First-principles data

LaMg2Pd2Sn2 (space group R-3m) by r2SCAN -> number of electrons in occupied 5s states per Sn atom 1.5, DOS-weighted average of E − E_F over occupied Sn 5s states -7.56 eV, number of electrons in occupied 5p states per Sn atom 3.3, DOS-weighted average of E − E_F over occupied Sn 5p states -2.41 eV